[HSE06] Al2O3 on Si(001), Al atom (bonded to 5 O at 1.82 to 1.92 Å; 1.9 Å from the defect's centre; 4.9 Å into the amorphous Al2O3 from the interface) at an O vacancy (charge +2; 4.3 Å into the amorphous Al2O3 from the interface) in a stack (remark: one small model of the interface; includes a wider rearrangement of the stack; an unsure alignment): IAO atomic charge of aluminum in the electronic ground state = 1.32 e